Simulation summary

At the HISS level, a vacancy–arsenic defect pair (V_Si–As_Si) in 4H-silicon carbide (one Si(h) and one Si(k) site, total magnetic moment 3 μB in charge state 0 and 2 μB in charge state -1, metastable configuration for charge -1) (remark: the same atoms are lower as another defect; the spin is unsure; such values missed their lab check) shows a vertical photoluminescence energy for electron capture at charge 0 of 1.04 eV, an E_abs for electron photoemission to the conduction band from q = -1 (vertical) of 1.82 eV, a vertical emission energy for radiative capture of a hole by the defect in charge state -1 of 1.86 eV and a Franck-Condon photoionization energy for hole release from charge 0 of 2.64 eV.

According to binary-encounter-Bethe (BEB) theory on G0W0 levels//ωB97X-D3(BJ), gaseous MoF5(hmds) (name: (bis(trimethylsilyl)amido)pentafluoromolybdenum) (remark: not checked against measurements) has a maximum total electron ionization cross section σ_max of 36.0 Å² and an incident electron energy at maximum ionization cross section of 84 eV.

According to DD-PBE0 on HSE06 geometries, a tantalum–lanthanum defect pair (Ta_Hf–La_Hf) in orthorhombic hafnia in Pca2_1, orthorhombic (charge -1, spin 1/2, about C1 symmetry, nucleus: La with 8 O at 2.21 to 2.89 Å, part of the defect, 3.57 Å from the atom with the most spin) (remark: the electron may be partly the host's own) has a net spin within the atom's Voronoi cell of 0.015 electrons.

At the PBEsol on rescaled r²SCAN geometries level, P trapped at a vacancy of N in ZrN in Fm-3m (P next to 6 Zr, including the vacancy's formation, P taken from PH3 with release of H2, removed N referred to the pure element) (remark: not checked against measurements) shows an energy of solution ΔE_sol (ZPE not included) of 3.38 eV and an energy of solution corrected for zero-point vibrations using r2SCAN frequencies of 3.23 eV.

At the rev-vdW-DF2 level, a single In adatom on bare Si(100), with buckled dimers (p(2×2)) (unreacted with the surface) (remark: the same calculation in r2SCAN+rVV10 missed its lab check) shows an energy gain on adsorption of an isolated atom, E(slab) + E(free atom) − E(adatom/slab) of 2.58 eV.

According to PW6B95-D3(BJ)//ωB97X-D3(BJ), the gas-phase abstraction SiCl(CH3)3 + CH3 → SiCl(CH2)(CH3)2 + CH4 (remark: the same calculation in ωB97M-V missed its lab check on activation energies) has an enthalpy barrier at 298 K with respect to the free reactants on the doublet potential energy surface of 40.8 kJ mol⁻¹.

At the rev-vdW-DF2 level, solid C8H20Sb2 (SMILES C[CH2][Sb]([CH2]C)[Sb]([CH2]C)[CH2]C) (molecular crystal, SG P21/c, 4 f.u./primitive cell) (remark: this method missed its lab check on differences between like compounds; the crystal's bond lengths may be wrong, to judge by measurements; the crystal's structure is less sure, from a coarse mesh) shows a ZPE correction to the sublimation energy of -0.4 kJ mol⁻¹.

At the optB88-vdW//rev-vdW-DF2 level, Ru(hfac)2(CO)2 adsorbed on Ru(0001) precovered with 12.6 Si per nm² (1.59 nm² cell, hfac: hexafluoroacetylacetonate) (remark: the same calculation in rev-vdW-DF2 missed its lab check on clean surfaces; an adsorbed state may be short-lived; the layer has a lower arrangement that the search missed; the search may have missed a lower arrangement of the layer) shows a binding energy to the surface (negative if bound) of -1.47 eV.

According to r2SCAN meta-GGA, an In atom (bonded to 5 O; 2.95 Å from the defect) at interstitial H (charge +1; as a hydroxyl; nearest metals Zn at 2.3 Å, Zn at 2.3 Å, Zn at 2.6 Å, Zn at 2.9 Å and In at 3.0 Å) in amorphous ternary oxide containing indium and zinc in a mole ratio of 1 to 1 (remark: such values missed their lab check, which had only other elements; a learned potential made the glass; the sign means little, as η is near 1) has a ¹¹⁵In nuclear quadrupole coupling constant (C_Q) of 181 MHz and an electric-field-gradient (EFG) asymmetry η of 0.91.

According to G0W0@ωB97X-D3(BJ)//ωB97X-D3(BJ), gaseous FeCl(CO)3 (name: tricarbonylchloroiron) (remark: not checked against measurements; a ground state's spin is unsure) has a binding energy of the occupied level numbered 7 from the HOMO, degenerate sets counted once of 9.7 eV, a binding energy of the occupied level numbered 8 from the HOMO, degenerate sets counted once of 10.7 eV, a binding energy of the occupied level numbered 9 from the HOMO, degenerate sets counted once of 10.7 eV, a binding energy of the occupied level numbered 10 from the HOMO, degenerate sets counted once of 10.7 eV, a binding energy of the occupied level numbered 11 from the HOMO, degenerate sets counted once of 10.9 eV and a binding energy of the occupied level numbered 12 from the HOMO, degenerate sets counted once of 11.4 eV.

At the r²SCAN on HSE06 geometries level, a hydrogen–aluminum defect pair (H_i–Al_La) in hexagonal lanthana in P-3m1, trigonal (charge 0, spin 1/2, about C1 symmetry, nucleus: La with 7 O at 2.41 to 2.99 Å, 3.8 Å from the atom with the most spin) (remark: this charge is never the stable one; the cell is far too small for this state) shows a net spin within the atom's Voronoi cell of 0.122 electrons.

At the HSE06 ΔSCF level, an O atom (bonded to 2 Si at 1.69 to 1.71 Å and 1 Hf at 2.40 Å; 3.3 Å from the defect's centre; 1.5 Å into the amorphous SiO2 from the interface) at interstitial O (charge -2; 1.4 Å into the amorphous SiO2 from the interface) in a stack of amorphous HfO2 on amorphous SiO2 (remark: atoms' shifts narrowly missed their lab check; one small model of the interface; includes a wider rearrangement of the stack) shows a defect-induced shift in the O 1s binding energy of the same atom of -0.38 eV.

According to RPBE//rev-vdW-DF2, Ta(CH3)3Cl2* → Ta(CH3)2Cl2* + CH3* on Al/Al3Ta(110) (Al-terminated substrate, 17.2 added Al/nm²) (1.4 nm² surface supercell) (remark: it binds differently on the clean surface; DFT didn't follow the whole path; the clean surface's value is doubtful) has a change in apparent activation energy relative to the clean surface, both measured from the gas phase of 0.37 eV.

At the r2SCAN meta-GGA level, interstitial Ge in Ta4N3 in I4/mmm (vacancy-ordered rock-salt structure) shows a partial charge on germanium from Bader analysis of -1.13 e, a local magnetic moment on Ge of 0 μ_B, an Ω_rel of 15.5 Å^3, a nearest Ge–Ta separation of 2.38 angstrom and a nearest Ge–N separation of 3.03 angstrom.

At the r²SCAN + T-matrix and Boltzmann transport level, nitrogen substituting for oxygen (N_O) in rhombohedral indium gallium zinc oxide in R3m, rhombohedral (ordered model, O site with 3 Ga and 1 Zn neighbors, q = -1, defect density 1e20 cm⁻³, without phonon-carrier scattering) (remark: this method missed its lab check on dopants that give free carriers; the defect's scattering is probably a little low; the real, disordered material conducts heat much less well) shows a mean phonon scattering rate at 1 THz due solely to defect-induced IFC changes of 0.076 ns⁻¹ and a mean phonon scattering rate at 1.5 THz due solely to defect-induced IFC changes of 0.41 ns⁻¹.

At the DFT (PBEsol) level, the band of the torsion of OH bonded to Si (one mode per cell) at the reacting site after the step Hf-O-H* + AlMe3 → Hf-O-AlMe2* + CH4 (earlier: HfCl4 binds at O-H and loses Cl as HCl, then H2O replaces the grafted group's Cl with OH, releasing HCl (three times)) on OH-terminated α-cristobalite SiO2(101) with 4.9 single Si-OH groups per nm² (1.6 nm² supercell) (remark: not checked against measurements; the product may have lower forms) shows an I_IR per cell (E ⊥ surface) of 23 km/mol.